Q: What does EAM (force field) give for Au7Ni3 [C2/m]?
A: The min. optical phonon freq. at Γ (imag. as negative) is 40.13 1/cm.

Q: What does SevenNet-0 (machine-learned potential) give for EuCo4P3 [P4/mmm]?
A: The min. optical phonon freq. at Γ (imag. as negative) is 50.00 1/cm.